Simulation summary

r2SCAN predicts that orthorhombic Y₂W₃O₁₂(100) (Pbcn) has a surface energy γ of 0.4 J m-2.
r2SCAN gives Al1 Co3 Na2 Ni2 O12 (C2/m) a mean atomic volume of 11 Å³ per atom.
r2SCAN+U predicts that Cu2 Nb1 O6 Ta1 (C2) has a mean atomic volume of 15 Å³ per atom.
r2SCAN+rVV10 gives F10 Hf2 K4 O2 (Pnnm) a calculated density of 4.74 g/cm³, a signed distance to the hull of all other phases (positive above) of 48 meV/atom and a cohesive energy (E_coh) of 5.19 eV per atom.
r2SCAN+U gives Cr1 Hf1 O6 Sb1(110) (P4₂nm) a surface energy γ of 1.4 J m-2.
r2SCAN+U predicts that Ag1 Au1 Ba10 O24 V6 (P3̄) has a mean atomic volume of 18 Å³ per atom.
r2SCAN gives Al2 Bi3 K1 Sn1 (R3m) a B0 of 29 GPa.
r2SCAN+rVV10 gives Hf1 K2 O6 Re1 (R3̄m) a plasma frequency along the a axis of 1.52 eV, a b-axis plasma frequency of 1.52 eV, a Drude plasma frequency for E ∥ c of 0.56 eV and a largest principal plasma frequency of 1.52 eV.
PBEsol predicts that B1 Be1 Sc1 (P6₃/mmc) has a mean atomic volume of 11 Å³ per atom.
the Boltzmann equation for a metal (r2SCAN, scaled by Ziman's formula, with PBEsol's spin-orbit correction) gives D022 HfAl3 (I4/mmm) (spin-orbit: if heavy) a Ziman resistivity ρe-ph at T = 77 K (r²SCAN plus SOC correction, if any) of 1.07 micro-ohm cm.
r2SCAN predicts that Mn3 Ni5 (Cmmm) has a net spin moment of 0.7 μ_B/atom.
HSE06, with r2SCAN's spin-orbit correction predicts that In4 K3 Na3 O12 Sc2 (C2/m) (wavelength: 248, thickness: 2000, diameter: 50, bias: 3, gap: HSE06, bands: semilocal) has a calculated photodiode band gap of 4.24 eV.
r2SCAN predicts that In6 O12 Sb1 Zn1 (R3̄) has a resistivity ρ at 300 K of 31 micro-ohm cm.
r2SCAN+rVV10 predicts that B3 W2(101̄4) (R3̄m) has a surface energy γ of 3.5 J m-2.
r2SCAN+rVV10 gives K4(O2)Cl2 (I4/mmm) a B0 of 22 GPa.
r2SCAN gives Hf1 N4 Ta1 Ti2 (P4/mmm) a mean atomic volume of 10 Å³ per atom.
r2SCAN+rVV10 predicts that CsKNaAlH2F4 (I-4m2) has a net spin moment of 0.0 μ_B/atom.
r2SCAN gives B1 H1 O2 (P1) (remark: without LO-TO splitting) a highest Γ-point phonon frequency of 3389 cm^-1.
r2SCAN+rVV10 gives SrTh2B2O8 (R-3m) a frequency of the lowest-lying optical mode of 51 cm^-1, a frequency of the highest optical mode at the Γ point (LO–TO splitting included) of 1047 cm^-1, a total width Δω of the hyperbolic spectral ranges of 379 cm^-1 and a frequency of the softest polar mode of 122 cm^-1.
PBEsol predicts that Pb2 Pd3 Sb1(101̄0) (P6₃/mmc) has an electron work function of 4.2 eV.
r2SCAN gives ZnFeS2 (P-4m2) a mean atomic volume of 19 Å³ per atom.
PBEsol gives N1 Sc3 Sn1(100) (Pm3̄m) a surface energy γ of 1.3 J m-2.
r2SCANh gives Be2 O8 Ti3 (C2/m) a calculated VBM–CBM gap of 2.9 eV.
r2SCAN+rVV10 gives Al1 F6 N1 O1 Zn1 (Pnma) a mean atomic volume of 12 Å³ per atom.
HSE06 gives As2 Si1 Zn1 (P4̄m2) a mean atomic volume of 22 Å³ per atom.
r2SCAN predicts that Cu1 Si2(210) (Fm3̄m) has a surface energy γ of 0.7 J m-2.
AMSET without the carriers' screening of phonons (r2SCAN's bands fitted to HSE06's, with spin-orbit coupling) predicts that YScTe2Se2 (C2/c) (temperature: 600, bands: hse06, carriers: electrons, doping: 19) has an electron mobility at 600 K (AMSET) of 27 cm²/(V s), an AMSET electron mobility along the second-best axis at 600 K of 3 cm²/(V s), a fraction of electron scattering due to polar phonons in the pure crystal at 600 K of 69 %, a polar optical phonon scattering rate of electrons in the pure crystal at 600 K of 166.8 per ps, a μn from AMSET at 600 K and 10¹⁹ electrons/cm³ of 25 cm²/(V s) and an electrical conductivity at an electron concentration of 10¹⁹ cm⁻³ and 600 K (AMSET) of 40 S/cm.
r2SCAN gives Al2 Li2 O9 Sb2 (P3̄c1) (spin-restricted) a calculated minimum direct band gap of 3.35 eV.
r2SCAN+rVV10 gives B1 Li1 Se2 (P4̄m2) (temperature: 300, grain: 20) a lattice thermal conductivity along the most conductive direction at 300 K (BTE, r2SCAN) of 39.99 W m-1 K-1, an isotopically pure average lattice thermal conductivity at 300 K (r2SCAN, BTE) of 35.15 W m-1 K-1, a four-phonon scattering fraction for heat-carrying modes at 300 K from the Boltzmann transport equation with r2SCAN of 6.0 %, a mean free path above which phonons carry half of the heat at 300 K (Boltzmann transport, r²SCAN) of 63.6 nm, a κ_lat along the a axis at 300 K from the phonon Boltzmann equation in r2SCAN of 39.99 W m-1 K-1 and a r2SCAN lattice thermal conductivity κL in the b direction at 300 K from the phonon Boltzmann equation of 39.99 W m-1 K-1.
r2SCAN predicts that As2 Ba2 Zn1 (Ibam) has a calculated density of 5.29 g/cm³, a signed distance to the hull of all other phases (positive above) of -64 meV/atom and a cohesive energy (E_coh) of 3.42 eV per atom.
HSE06 predicts that Bi2 Sn2 Sr7 (R3̄m) has a calculated minimum direct band gap of 1.16 eV.
r2SCAN+rVV10 predicts that Al2 C3 N6 (R3̄c) has a ΣI_IR/V (1800–2500 cm⁻¹) of 63.75 km/mol per Å³.